Calculated properties

Compound	Case	Method	Remark	Result
4H-polytype SiC(0001) otherwise covered by H	reaction NH2* → NH* + H* (decomposition of an adsorbed fragment; the group's H moves to a surface Si atom that is two bonds from its site) at two neighbouring top atoms (Si-NH2 and bare Si), in-plane supercell area 0.98 nm²	r2SCAN+rVV10	this method missed its lab check on barriers	activation barrier 1.76 eV; reverse barrier 0.72 eV
α-cristobalite SiO2(101) with single silanols (one OH per surface Si) at 4.9 per nm²	reaction O-Hf(MeCp)2(OMe)* + NH3 → O-Hf(MeCp)2(NH2)* + MeOH (co-reactant's ligand exchange; following O-H* + Hf(MeCp)2Me(OMe) → O-Hf(MeCp)2(OMe)* + CH4; the grafted Hf is bonded to one O of the surface), in-plane supercell area 1.63 nm²	rev-vdW-DF2//r2SCAN+rVV10	r2SCAN+rVV10 missed its lab check on barriers; a higher saddle may lie on the way; a lower path may exist	activation barrier (from the adsorbed state) 1.40 eV; transition-state energy (relative to the separated reactants) 0.90 eV; reverse barrier (from an intermediate) 0.96 eV